DFT results

## BaCuSn3 in I4mm, no. 107
optB88-vdW results
volume: 28.0 A^3/atom